zinc-blende InP, P-on-In antisite defect complexed with a Be dopant on an In site, charge +1, Cs symmetry, local vibrational mode: the 14th highest of 14 found about its light atoms, in a phonon gap by r2SCAN (remark: further local modes may be missing; the cell may be too small) → angular deviation from ⟨100⟩ of the motion of the phosphorus atom in the defect 9 °